tetragonal TiNiSi$_2$ (space group P4/nmm) by r2SCAN+rVV10 → DOS within ~0.2 eV of E$_F$ 0.681 states/eV per atom
ScNiSn (space group P-62m), (10-10) surface, 6.2 Å film by r2SCAN+rVV10 → DOS within ~0.2 eV of E$_F$ 0.645 states/eV per atom
tetragonal PtZn$_3$ (space group I4/mmm), (100) slab, 7.5 Å film by DFT (r2SCAN) (remark: doubtful) → DOS within ~0.2 eV of E$_F$ 0.238 states/eV per atom
tetragonal Co$_4$Ni$_5$ (space group I4/mmm) by DFT-PBEsol → DOS within ~0.2 eV of E$_F$ 0.993 states/eV per atom, spin polarization near E$_F$ -68.58 %, Voigt–Reuss–Hill shear modulus 118.8 GPa, modulus of elasticity (Hill average) 305.4 GPa, C11 426.7 GPa, C12 93.61 GPa